* aqueous Ga-N scission with the HF/H3O⁺ pair as the etchant (Ga(OH)2(H2O)-NHGa(OH)2(H2O) cluster for GaN), explicit solvation by 3 extra waters, 1 molar etchant in preassociated form, bond from metal to entering group formed first: LC-ωPBE-D3(BJ)/SMD//B3LYP-D4 (remark: this method missed its lab check; the change with temperature is unreliable; the metal has fewer neighbors than in many solids, so may react far more easily than its film; the metal may hold too few waters; ωB97M-V's barriers on metals are below measured ones; forms with a further bridge, which can be much lower, were left out) log10 of the per-bond transition state theory rate in s⁻¹ at 80 °C with 1 M preformed etchant complex 1.6
* aqueous cleavage of the Si-Ge bond of Si(OSiH3)3-GeH3 (a cluster model of SiGe under its native oxide) by F⁻, 3 additional explicit H₂O, etchant at 1 mol L⁻¹, associative reaction path: ωB97M-V/C-PCM//B3LYP-D4 (remark: this method missed its lab check; the change with temperature is unreliable; rough, as its top isn't a saddle; ωB97M-V's barriers for Ge and SiGe are far above those from measured etch rates) decadic logarithm of the Eyring–Polanyi rate per bond in s⁻¹ at 80 °C with etchant at 1 mol dm⁻³ 3.7
* reaction in which two HF molecules split the Si–C bond of SiF3–CH3 (a cluster model of a low-dielectric-constant organosilicate) in water, associative route in 1 M pre-associated etchant with 3 extra explicit solvent waters: PBE0-D3(BJ)/SMD//B3LYP-D4 (remark: this method missed its lab check; the change with temperature is unreliable) log10 of the per-bond transition state theory rate in s⁻¹ at 80 °C with 1 M preformed etchant complex -9.6
* Si-N bond breaking by H2O (H3PO4-assisted, aqueous, Si3N4 cluster model Si(NH2)3-NHSiF3), 3 additional explicit H₂O, etchant at 1 mol L⁻¹, associative reaction path: LC-ωPBE-D3(BJ)/SMD//B3LYP-D4 (remark: this method missed its lab check; the change with temperature is unreliable; probably overstates the barrier, as another protonated group would leave first; ωB97M-V's Si-N barriers are far below those from measured etch rates) decadic logarithm of the Eyring–Polanyi rate per bond in s⁻¹ at 80 °C with etchant at 1 mol dm⁻³ -5.9, decadic logarithm of the Eyring–Polanyi rate per bond in s⁻¹ at 160 °C with etchant at 1 mol dm⁻³ -2.2
* aqueous oxidation of the Si-Si bond of SiH2(OH)-SiH2CH3 (a cluster model of carbon-doped silicon) by H2O2, 3 extra explicit H2O, [etchant] = 1 M, multistep oxidation pathway: r2SCAN-D4/SMD//B3LYP-D4 (remark: this method missed its lab check; the change with temperature is unreliable) decadic logarithm of the Eyring–Polanyi rate per bond in s⁻¹ at 80 °C with etchant at 1 mol dm⁻³ 1.2
* HF2⁻-induced splitting of SiF3-OSi(OH)3 (SiO2 model cluster) at its Si–O bond under aqueous conditions, 3 additional explicit H₂O, etchant at 1 mol L⁻¹, associative reaction path: LC-ωPBE-D3(BJ)/SMD//B3LYP-D4 (remark: this method missed its lab check; the change with temperature is unreliable) decadic logarithm of the Eyring–Polanyi rate per bond in s⁻¹ at 80 °C with etchant at 1 mol dm⁻³ 8.3
* aqueous Si(OH)3-CH2SiH3 + OH⁻ reaction (Si-C bond broken, SiC or SiCO cluster model), no further explicit waters, etchant at 1 mol/L, associative path: LC-ωPBE-D3(BJ)/SMD//B3LYP-D4 (remark: this method missed its lab check; the change with temperature is unreliable; with so few waters the separated reactants lie too high, so the etchant seems too reactive) decadic logarithm of the Eyring–Polanyi rate per bond in s⁻¹ at 80 °C with etchant at 1 mol dm⁻³ -1.4
* Si-C bond-breaking step in wet etching of low-k OSG (modeled by the Si(OSiH3)3-CH3 cluster) by aqueous F⁻, 3 additional explicit H₂O, etchant at 1 mol L⁻¹, associative reaction path: LC-ωPBE-D3(BJ)/SMD//B3LYP-D4 (remark: this method missed its lab check; the change with temperature is unreliable; B3LYP-D4 and ωB97M-V disagree, so the saddle may be misplaced) decadic logarithm of the Eyring–Polanyi rate per bond in s⁻¹ at 80 °C with etchant at 1 mol dm⁻³ -18.7
* aqueous Y-O scission with the HF/H3O⁺ pair as the etchant (YF2(H2O)-OY(OH)2(H2O) cluster for Y2O3), explicit solvation by 3 extra waters, 1 molar etchant in preassociated form, bond from metal to entering group formed first: ωB97M-V/C-PCM//B3LYP-D4 (remark: this method missed its lab check; the change with temperature is unreliable; the metal has fewer neighbors than in many solids, so may react far more easily than its film; the metal may hold too few waters; ωB97M-V's barriers on metals are below measured ones; forms with a further bridge, which can be much lower, were left out) log10 of the per-bond transition state theory rate in s⁻¹ at 80 °C with 1 M preformed etchant complex 4.4
* the aqueous cleavage of the Si-O bond of SiH(OSiH3)2-OSiH3 (a cluster model of hydrogen silsesquioxane) by HF, 3 further explicit waters, etchant at 1 mol/L, associative path: LC-ωPBE-D3(BJ)/SMD//B3LYP-D4 (remark: this method missed its lab check; the change with temperature is unreliable) decadic logarithm of the Eyring–Polanyi rate per bond in s⁻¹ at 80 °C with etchant at 1 mol dm⁻³ 2.0
* the aqueous cleavage of the Ga-As bond of Ga(OH)2(H2O)-AsH2 (a cluster model of GaAs) by OH⁻, 2 further explicit waters, etchant at 1 mol/L, hydrolysis: ωB97M-V/C-PCM//B3LYP-D4 (remark: this method missed its lab check; the change with temperature is unreliable; the metal has fewer neighbors than in many solids, so may react far more easily than its film; the metal may hold too few waters; ωB97M-V's barriers on metals are below measured ones) decadic logarithm of the Eyring–Polanyi rate per bond in s⁻¹ at 80 °C with etchant at 1 mol dm⁻³ -0.2
* the aqueous cleavage of the Si-N bond of Si(OSiH3)(NH2)2-NHSiH3 (a cluster model of silicon oxynitride) by HF2⁻, 3 further explicit waters, etchant at 1 mol/L, associative path: r2SCAN-D4/SMD//B3LYP-D4 (remark: this method missed its lab check; the change with temperature is unreliable; probably overstates the barrier, as another protonated group would leave first; ωB97M-V's Si-N barriers are far below those from measured etch rates) decadic logarithm of the Eyring–Polanyi rate per bond in s⁻¹ at 80 °C with etchant at 1 mol dm⁻³ 1.0